First-principles data

We ran r²SCAN+U on K2MnO2 (I4/mmm) and found that its magnetization M is 0.00 Bohr magnetons per atom.